DFT results

We ran SevenNet-0 (machine-learned potential) on ordered NbAs$_{0.5}$P$_{0.5}$ (Imm2, no. 44) and found that its cell volume per atom is 17.2 Å3/atom.